DFT results

We ran PBEsol+DMFT on a TiNb₂V(110) slab [F4̄3m] (9.0 Å film) and found that its largest long-lived d-shell local moment in the paramagnetic state is 1.700 Bohr magnetons, its max. d-shell μ_inst is 2.532 Bohr magnetons and its mass enhancement m*/m is 1.665.
When a neutral Fe vacancy in ZrFe4P2 [P42/mnm] (28-atom cell) is calculated with PBEsol+DMFT, the largest long-lived d-shell local moment in the paramagnetic state is 1.233 Bohr magnetons and the max. d-shell μ_inst is 2.070 Bohr magnetons.
When Te replacing Se (Te(Se)) in orthorhombic perovskite CuSeO₃ (25% Te) is calculated with PBEsol+DMFT, the largest long-lived d-shell local moment in the paramagnetic state is 0.878 Bohr magnetons and the max. d-shell μ_inst is 0.950 Bohr magnetons.
When a trirutile NiTa₂O₆(100) slab (7.1 Å film) is calculated with PBEsol+DMFT, the largest long-lived d-shell local moment in the paramagnetic state is 1.881 Bohr magnetons and the max. d-shell μ_inst is 1.916 Bohr magnetons.
We ran PBEsol+DMFT on LaFeSi₂ [P2₁/m] and found that its largest long-lived d-shell local moment in the paramagnetic state is 0.228 Bohr magnetons, its max. d-shell μ_inst is 1.730 Bohr magnetons and its mass enhancement m*/m is 1.267.
When a neutral Cs vacancy in CsCrTe2 [R3m] (28-atom cell) is calculated with PBEsol+DMFT, the largest long-lived d-shell local moment in the paramagnetic state is 3.506 Bohr magnetons and the max. d-shell μ_inst is 3.693 Bohr magnetons.
We ran PBEsol+DMFT on YNiAs [Cmcm] and found that its largest long-lived d-shell local moment in the paramagnetic state is 0.042 Bohr magnetons, its max. d-shell μ_inst is 0.963 Bohr magnetons and its mass enhancement m*/m is 1.079.
When As replacing Co (As(Co)) in Heusler TaCo₂Al (1 in 16) is calculated with PBEsol+DMFT, the largest long-lived d-shell local moment in the paramagnetic state is 0.586 Bohr magnetons and the max. d-shell μ_inst is 1.474 Bohr magnetons.
We ran PBEsol+DMFT on Zr replacing Sc (Zr(Sc)) in ScIrCoGa [F4̄3m] (1 in 8) and found that its largest long-lived d-shell local moment in the paramagnetic state is 0.290 Bohr magnetons and its max. d-shell μ_inst is 1.448 Bohr magnetons.
When WFeIr₆ [P4/mmm] is calculated with PBEsol+DMFT, the largest long-lived d-shell local moment in the paramagnetic state is 2.354 Bohr magnetons and the max. d-shell μ_inst is 2.666 Bohr magnetons.
When a neutral Ta vacancy (V(Ta)) in Ti₅TaAl₂C₄ [P3̄m1] (48-atom cell) is calculated with PBEsol+DMFT, the largest long-lived d-shell local moment in the paramagnetic state is 0.064 Bohr magnetons and the max. d-shell μ_inst is 1.530 Bohr magnetons.
When InVSe₂ [P6̄m2] is calculated with PBEsol+DMFT, the largest long-lived d-shell local moment in the paramagnetic state is 0.391 Bohr magnetons, the max. d-shell μ_inst is 1.907 Bohr magnetons and the mass enhancement m*/m is 1.340.